| compound | symmetry | system | theory | remark | electron effective mass [mₑ] |
|---|---|---|---|---|---|
| HfZr₃Se₈ | R3̄m, no. 166 | two-dimensional structure, 2 monolayers | GAM | - | 0.36 |
| Cs₂In₂As₂O | C2/m, no. 12 | - | vdW-DF3-opt2 | - | 0.16 |
| AlPSiS | P3m1, no. 156 | two-dimensional structure, 3 monolayers | r²SCAN+D3(BJ) | doubtful: the gap is so narrow that the bands may be inverted | 0.67 |
| SrMg₂P₂O₈ | P3̄, no. 147 | - | r²SCAN+rVV10 | - | 0.51 |
| CaYAgS3 | P21/m | - | LDA | - | 0.53 |
| Zr₂GeSiO₈ | C2, no. 5 | - | r²SCAN | - | 0.72 |
| Ag₃AsS₄ | I4̄2m, no. 121 | - | r²SCAN | - | 0.15 |
| CsTaSBr₄ | C2, no. 5 | - | r²SCAN | - | 1.42 |
| Sn₂S₃Se | P1̄, no. 2 | - | HSE06+D3 | doubtful: differences from other cells or methods may come from unequal k-meshes, smearings or other settings | 0.39 |
| NaHF₂ | Pnnm, no. 58 | - | PBEsol | - | 0.59 |
| W2VReS8 | Imm2 | - | r²SCAN+D3(BJ) | - | 0.73 |
| GaTaO4 | I41md | - | LDA | - | 0.81 |
| CsK2Li3Se3O12 | Imm2 | - | PBEsol | doubtful: the cell's symmetry or starting geometry may have kept it from a lower structure | 0.67 |
| B₄As₃P | P4̄3m, no. 215 | - | PBEsol | - | 0.30 |
| As₄S₃Te₃ | Cm, no. 8 | - | rev-vdW-DF2 | - | 0.16 |
| Cs₄RhO₄ | I4/m, no. 87 | - | r²SCAN+D3(BJ) | not the ground state; doubtful | 2.86 |
| Ba₂Mg₄Te₅S | C2, no. 5 | - | mBEEF | - | 0.41 |
| Sc₂In₃GaN₆ | C2/m, no. 12 | - | r²SCAN+SOC | - | 0.12 |
| AgHS | Aem2, no. 39 | two-dimensional structure, 4 monolayers | rev-vdW-DF2 | - | 0.72 |
| Ga₂Te₅ | C2/m, no. 12 | - | PBEsol+D3(BJ) | - | 0.45 |
| Sn₄Te₃S | Cmc2₁, no. 36 | - | rev-vdW-DF2 | - | 0.18 |
| ZrSn₄S₁₀ | C2/m, no. 12 | - | HISS | doubtful | 1.28 |
| BaSr₅N₃H₃ | P31m, no. 157 | - | PBEsol | - | 0.62 |
| InAl₄P₂Sb₃ | Cm, no. 8 | - | PBEsol | doubtful | 0.33 |